Computed values

| Crystal | Symmetry | Case | Method | Remark | Result |
|---|---|---|---|---|---|
| tetragonal ordered Cd$_{0.25}$Zn$_{0.75}$Se | P-4m2, #115 | +1.5% biaxial strain in (110), no Poisson relaxation | PBEsol+U | - | E$_{strain}$ 4.203 meV/atom; direction-averaged in-plane stress σ$_{ip}$ (positive for tension) 1.881 GPa |
| MgTiIrGa | F-43m | +1% uniaxial strain along [111] | DFT (PBEsol) | - | E$_{strain}$ 1.099 meV/atom; uniaxial stress σ (positive in tension) 2.644 GPa |
| Mg2ZnO3 | I4/mmm | +1.2% uniaxial strain along [110] | PET-MAD-S 1.6 (machine-learned potential) | - | E$_{strain}$ 0.940 meV/atom; uniaxial stress σ (positive in tension) 2.606 GPa |
| tetragonal Hg$_{2}$GeTe$_{4}$ | I-4, #82 | under +1.12% shear between [001] and [100] | MACE-MPA-0+D3(BJ) (machine-learned potential) | - | E$_{strain}$ 0.231 meV/atom; shear stress σ$_{s}$ 0.205 GPa |
| monoclinic HfTeSe | C2/m, #12 | (100) biaxial strain, ε = +0.75% | r²SCAN+D3(BJ) | - | E$_{strain}$ 1.086 meV/atom; direction-averaged in-plane stress σ$_{ip}$ (positive for tension) 0.848 GPa |
| Nb2TiSiC4 | P3m1 | +2.4% uniaxial strain along [11-20], other dimensions held | SevenNet-l3i5 (machine-learned potential) | - | E$_{strain}$ 5.877 meV/atom; uniaxial stress σ (positive in tension) 5.942 GPa |
| Pb2SnS3 | Immm | +0.5% biaxial strain in the (010) plane | DFT (PBEsol) | - | E$_{strain}$ 0.619 meV/atom; direction-averaged in-plane stress σ$_{ip}$ (positive for tension) 0.784 GPa |
| rhombohedral magnesium cyanamide | R-3m, #166 | ε_[11-20] = -1.6%, uniaxial | PET-MAD-S 1.6 (machine-learned potential) | - | E$_{strain}$ 1.146 meV/atom; uniaxial stress σ (positive in tension) -2.127 GPa |
| Ca2Co4B4ON | Cmmm | +2.4% uniaxial strain along [100], other dimensions held | CHGNet 0.3.0 (machine-learned potential) | - | E$_{strain}$ 4.163 meV/atom; uniaxial stress σ (positive in tension) 5.348 GPa |
| α-lithium iodate | - | (0001) biaxial strain, ε = +0.8% | SCAN+rVV10 | - | E$_{strain}$ 0.731 meV/atom; direction-averaged in-plane stress σ$_{ip}$ (positive for tension) 0.966 GPa |
| K2NaInI4 | P2/m | -0.75% uniaxial strain along [010] | DFT (LDA) | - | E$_{strain}$ 0.080 meV/atom; uniaxial stress σ (positive in tension) -0.104 GPa |
| MgPb2SnS4 | P2/m | -1.2% uniaxial strain along [100] | SCAN+rVV10 | - | E$_{strain}$ 0.635 meV/atom; uniaxial stress σ (positive in tension) -0.752 GPa |
| monoclinic Sr$_{2}$ZnO$_{2}$Br$_{2}$ | C2/m, #12 | (100) biaxial strain, ε = +1% | DFT (LDA) | - | E$_{strain}$ 1.034 meV/atom; direction-averaged in-plane stress σ$_{ip}$ (positive for tension) 0.797 GPa |
| tetragonal Sr$_{4}$Sb$_{2}$O | I4mm, #107 | +2% strain along the [001] axis, no transverse cell relaxation | DFT (PBEsol) | - | E$_{strain}$ 2.064 meV/atom; uniaxial stress σ (positive in tension) 1.100 GPa |
| Ga3Al2N4P | R3m | +1% biaxial strain in the (10-10) plane | PET-OMAD-S (machine-learned potential) | - | E$_{strain}$ 2.313 meV/atom; direction-averaged in-plane stress σ$_{ip}$ (positive for tension) 2.876 GPa |
| LaCu2InO4 | P-3m1 | +1.5% biaxial strain in the (0001) plane | DFT (PBEsol) | - | E$_{strain}$ 3.255 meV/atom; direction-averaged in-plane stress σ$_{ip}$ (positive for tension) 2.165 GPa |
| InSnF5 | Immm | -1.5% biaxial strain in the (001) plane | DFT (r2SCAN) | - | E$_{strain}$ 3.151 meV/atom; direction-averaged in-plane stress σ$_{ip}$ (positive for tension) -1.717 GPa |
| trigonal Si$_{2}$CGe | P3m1, #156 | (0001) biaxial strain, ε = +2.4% | PET-OMat-S (machine-learned potential) | - | E$_{strain}$ 8.319 meV/atom; direction-averaged in-plane stress σ$_{ip}$ (positive for tension) 3.511 GPa |
| monoclinic HfCaNa₂Te₄ | No. 10 | -2.4% biaxial strain in the (001) plane | DFT (r2SCAN) | - | E$_{strain}$ 8.175 meV/atom; direction-averaged in-plane stress σ$_{ip}$ (positive for tension) -1.838 GPa |
| cubic gadolinium scandium oxide Gd$_{3}$ScO | Pm-3m, #221 | (001) biaxial strain, ε = +1.2% | MACE-MPA-0 (machine-learned potential) | not the ground state | E$_{strain}$ 2.310 meV/atom; direction-averaged in-plane stress σ$_{ip}$ (positive for tension) 1.268 GPa |
| trigonal GaGeO$_{3}$ | P-31m, #162 | ε_[11-20] = -3.6%, uniaxial | SevenNet-0 (machine-learned potential) | - | E$_{strain}$ 8.896 meV/atom; uniaxial stress σ (positive in tension) -5.910 GPa |
| Ti$_{2}$CSi MAX phase | - | (0001) biaxial strain, ε = +1.5% | HISS | - | E$_{strain}$ 7.054 meV/atom; direction-averaged in-plane stress σ$_{ip}$ (positive for tension) 5.712 GPa |
| D022 NbGa$_{3}$ | - | ε_[001] = +0.8%, uniaxial | DFT (PBEsol) | - | E$_{strain}$ 0.785 meV/atom; uniaxial stress σ (positive in tension) 2.010 GPa |
| BeCd2ZnTe4 | R3m | +3% biaxial strain in the (0001) plane, other dimensions held | DFT (PBEsol) | - | E$_{strain}$ 15.74 meV/atom; direction-averaged in-plane stress σ$_{ip}$ (positive for tension) 2.682 GPa |